DFT results

At the transition-state theory on RPBE//r²SCAN+rVV10 level, the reaction O-VO(OiPr)2* → O-VHO(OiPr)* + Me2C=O (β-hydride elimination; following O-H* + VO(OiPr)3 → O-VO(OiPr)2* + iPrOH; the grafted V is bonded to one O of the surface) on α-cristobalite SiO$_2$(101) terminated by 4.9 non-geminal single silanol groups per nm² (cell cross-section 1.63 nm² parallel to the surface) (remark: not checked against measurements) shows a log10 of the rate constant in s⁻¹ at 100 °C of -15.2, a log10 of the rate constant in s⁻¹ at 200 °C of -9.2, a log10 of the rate constant in s⁻¹ at 300 °C of -5.3 and a log10 of the rate constant in s⁻¹ at 400 °C of -2.6.
At the transition-state theory on r²SCAN+rVV10 level, the reaction AsH2* + H* → AsH* + H2(g) (elimination from an adsorbed fragment; the group's H leaves with the other site's H) at two bonded surface atoms (Ge-AsH2 and Ge-H) on otherwise H-covered Ge(110) (1.36 nm² cell) (remark: not checked against measurements) shows a log10 of the rate constant in s⁻¹ at 300 °C of -1.0, a log10 of the rate constant in s⁻¹ at 400 °C of 1.2 and a log10 of the rate constant in s⁻¹ at 500 °C of 2.9.